WC gives Ti3Nb3Si4 [Amm2] a density of states within about 0.4 eV of the Fermi level of 0.434 states/eV per atom.
HISS predicts that the (001) face of orthorhombic Ca3InN3 [Cmcm, No. 63] (7.5 Å thick film) has an electron affinity of 2.7 eV.